compound	space group	case	method	remark	result
Rh4NiCu5	P3m1	-	HSE06	-	density of states within about 0.2 eV of the Fermi level 0.413 states/eV per atom; spin polarisation near the Fermi level -10.29 %; largest spin moment on one atom 1.185 μB
tetragonal As₂BaCo₆	P4/mmm	+2.4% biaxial strain in the (001) plane	SevenNet-0 (machine-learned potential)	-	energy relative to the unstrained cell 5.484 meV/atom; mean in-plane stress, positive in tension 2.061 GPa
Cs4AuI2Cl	P-1	-	PET-MAD-S 1.6 (machine-learned potential)	-	shear modulus (Hill average) 5.15 GPa; Young's modulus (Hill average) 13.24 GPa; Poisson's ratio (Hill average) 0.286; longitudinal speed of sound in a polycrystal 2.051 km/s; transverse speed of sound in a polycrystal 1.122 km/s; elastic Debye temperature 99.99 K
tetragonal Ag₂AuNi	P4/mmm	at 6 GPa	LDA	-	volume 14.1 Å³ per atom
K2MgIBr3	Immm	at 1.5 GPa	SCAN0	-	onset of strong absorption (10 per μm) 6.857 eV; reflectance at 589 nm 6.727 %; refractive index at 589 nm 1.700; extinction coefficient at 589 nm 0.000; refractive index at 193 nm 2.083; extinction coefficient at 193 nm 0.112
monoclinic ordered Cs₁.₅K₀.₅AgSb	Pm	-	LDA	-	volume 36.5 Å³ per atom
monoclinic O₄Ru	C2/c	at 1.5 GPa	LDA	-	calculated band gap 2.05 eV
Mg2Cd3Se3Te2	R3m	-1.5% biaxial strain in the (10-10) plane	PBEsol	doubtful: the gap is so narrow that the bands may be inverted	electron effective mass 0.08 electron masses
Ta5Nb3	Im-3m	-	PBEsol+DMFT	-	largest lasting moment of a d shell in the paramagnet 0.129 μB; largest instantaneous moment of a d shell 1.735 μB; mass enhancement of the quasiparticles 1.045
tetragonal Al₂CuPSe₂	I4̄m2	-	r2SCAN	-	lattice constant a 3.894 Å; lattice constant c 16.78 Å; density 4.000 g/cm³; mean distance to the nearest neighbour 2.388 Å
monoclinic AgCaSi₂Zn	C2	-	r²SCAN+SOC	-	formation energy -0.34 eV per atom
triclinic Cd₂Hg₄S₃Se₃	P1	+1% biaxial strain in the (010) plane	PBEsol	-	calculated band gap 0.00 eV